DFT (r2SCAN) gives dissolved Pd in RhAl (space group Pm-3m) (rich limits set by the pure elements or spontaneous vacancies, ignoring other compounds) (remark: this method missed its lab check; this route is in doubt) an equilibrium activation energy for diffusion by the Rh vacancy mechanism, relative to its most stable site (Rh-rich limit) of 5.94 eV and an activation energy for Rh-vacancy-mediated diffusion at equilibrium under Al-rich conditions, referenced to the most stable site of 3.40 eV.